{"formula": "CoBaAs2", "sg": "Fmm2, orthorhombic", "xc": "r²SCAN", "minimum Co–As interatomic distance [Å]": 2.35, "first-neighbor distance r(As–As) [Å]": 2.47, "minimum Ba–As interatomic distance [Å]": 3.32}
{"formula": "CaKRb2Cl5", "sg": "Immm, orthorhombic", "xc": "r²SCAN+rVV10", "average volume per atom [Å³ per atom]": 33.3}
{"formula": "CdV2P4O14", "sg": "P-1, triclinic", "xc": "r²SCAN+U", "O 2p orbital occupancy per atom": 5.0, "O 2p-band center vs. VBM (occupied states) [eV]": -4.73}
{"formula": "Pd9Ti2Hf", "sg": "P4/mmm, tetragonal", "xc": "r²SCAN", "intraband plasma frequency [eV]": 2.06, "rms band velocity at the Fermi level [×10⁵ m/s]": 2.90, "ρλ [×10⁻¹⁶ Ω m²]": 43.7, "ωp,min [eV]": 1.48, "highest plasma frequency ωp in any direction [eV]": 2.30, "ρ0λ along the best axis [×10⁻¹⁶ Ω m²]": 36.7}
{"formula": "Ir3Sc4", "sg": "R-3m, rhombohedral", "xc": "r²SCAN", "G [GPa]": 52.5, "elastic modulus (E) [GPa]": 140, "Poisson coefficient": 0.33, "theoretical density [g/cm^3]": 9.65, "bulk modulus (K) [GPa]": 137, "elastic anisotropy index Aᵁ": 0.41}
{"formula": "Cu6Ni5", "sg": "C2/m, monoclinic", "xc": "r²SCAN", "stiffness coefficient c44 [GPa]": 116, "stiffness coefficient c55 [GPa]": 50.3, "stiffness coefficient c66 [GPa]": 114, "stiffness coefficient c15 [GPa]": -23.8, "stiffness coefficient c25 [GPa]": 1.5, "stiffness coefficient c35 [GPa]": 29.4}
{"formula": "Y3Au2Ga", "sg": "P4/mmm", "xc": "r²SCAN", "perceptual lightness L*": 78, "a* (CIELAB colour)": 1, "colour coordinate b*": 7, "CIE 1976 a,b chroma": 7}
{"formula": "Pt4Y3Ca2", "sg": "P2_1/c, monoclinic", "xc": "r²SCAN", "average volume per atom [Å³ per atom]": 23.6}